Within DFT-HSE06, Al8SnO14 (space group Pmc21) is found to have a theoretical band gap E_g of 2.76 eV.
rhombohedral Bi2GeTe4 (space group R3m) was studied in HSE06+D3, where its theoretical band gap E_g equals 0.42 eV. Experimentally, Bi2GeTe4 (trigonal, R-3m) has a band gap of 0.19 eV.
hexagonal MgTa2N3 (space group P63/mcm) was studied in DFT-HSE06, where its theoretical band gap E_g equals 0.16 eV.
Within r²SCAN+rVV10, tetragonal MgZrZn2 (space group P4/mmm) is found to have a theoretical band gap E_g of 0.00 eV.
Within GW (G0W0@r²SCAN), calcite-type ScBO3 is found to have a theoretical band gap E_g of 7.60 eV.
triclinic La2Ta2(PO4)4(SO4)(SeO4) (space group P1) was studied in DFT-HSE06, where its theoretical band gap E_g equals 4.71 eV.
tetragonal BaGd2MgO5 (space group P4/mbm) was studied in DFT-HSE06, where its theoretical band gap E_g equals 3.99 eV.
Within DFT-HSE06, monoclinic RbTaO3 (space group C2/m) is found to have a theoretical band gap E_g of 5.17 eV.